With HSE06, we obtain for BaAg2O4 [I41/a] a magnetic moment of 0.0 μB/atom. Calculations on tetragonal ScCuSb2 [P4/nmm, #129] with r²SCAN+rVV10 yield a magnetic moment of 0.0 μB/atom.